First-principles data

HSE06 gives TiGeO4 (I-4, no. 82) a heat of formation of -2.42 eV/atom. r²SCAN+rVV10 gives Ti2W3 (R-3m, no. 166) a computed VBM–CBM gap of 0.00 eV.